With r²SCAN + SOC, we obtain for Na4HgSb2 [R-3m] a hole-band spin splitting of 0.00 meV, a valence-band spin-splitting coefficient α of 0.00 eV Å, a spin-orbit-induced spin splitting in the conduction band of 0.00 meV and a spin-splitting strength α in the conduction band of 0.00 eV Å.
Calculations on orthorhombic Si(NH₃)₂F₄·2NH₃ [Cmce, orthorhombic] with r²SCAN + SOC yield a hole-band spin splitting of 0.00 meV, a valence-band spin-splitting coefficient α of 0.00 eV Å, a spin-orbit-induced spin splitting in the conduction band of 0.00 meV and a spin-splitting strength α in the conduction band of 0.00 eV Å.
Calculations on hexagonal TiRb₂Si₃O₉ [P6₃/m, hexagonal] with r²SCAN + SOC yield a hole-band spin splitting of 0.00 meV, a valence-band spin-splitting coefficient α of 0.00 eV Å, a spin-orbit-induced spin splitting in the conduction band of 0.00 meV and a spin-splitting strength α in the conduction band of 0.00 eV Å.
Calculations on triclinic C₁₂H₁₆OSe₂ [P1̄, triclinic] with r²SCAN + SOC yield a hole-band spin splitting of 0.00 meV, a valence-band spin-splitting coefficient α of 0.00 eV Å, a spin-orbit-induced spin splitting in the conduction band of 0.00 meV and a spin-splitting strength α in the conduction band of 0.00 eV Å.
Calculations on tetragonal YGe₂NbO₈ [I4̄m2, tetragonal] with r²SCAN + SOC yield a hole-band spin splitting of 0.00 meV, a spin-orbit-induced spin splitting in the conduction band of 0.00 meV and a spin-splitting strength α in the conduction band of 0.06 eV Å.
Calculations on cubic SnK₈Sb₄ [Fd3̄m, cubic] with r²SCAN + SOC yield a hole-band spin splitting of 0.00 meV, a valence-band spin-splitting coefficient α of 0.00 eV Å, a spin-orbit-induced spin splitting in the conduction band of 0.00 meV and a spin-splitting strength α in the conduction band of 0.00 eV Å.
With r²SCAN + SOC, we obtain for orthorhombic PtK₂ICl₃ [Amm2, orthorhombic] a hole-band spin splitting of 14 meV, a valence-band spin-splitting coefficient α of 0.14 eV Å and a spin-orbit-induced spin splitting in the conduction band of 0.00 meV.
With r²SCAN + SOC, we obtain for tetragonal RhCa₂H₅ [I4mm, tetragonal] a hole-band spin splitting of 7 meV, a valence-band spin-splitting coefficient α of 0.16 eV Å and a spin-orbit-induced spin splitting in the conduction band of 0.00 meV.